Q: What does PBE give for Hf2BSe in P63/mmc?
A: The magnetic moment per atom is 0.00 Bohr magnetons per atom.

Task: estimate the r2SCAN result for rhombohedral In6WO12 in No. 148.
Answer: density 7.55 g/cc, energy relative to the most stable decomposition products 7 meV/atom and crystal binding energy relative to isolated atoms 4.91 eV atom⁻¹

Q: What does HSE06 give for hexagonal SnBrCl in No. 186?
A: The calculated band gap Eg is 3.63 eV.

Task: estimate the HSE06 result for Ti3Sn2O8 in R-3m.
Answer: calculated minimum vertical gap between the valence and conduction bands 2.24 eV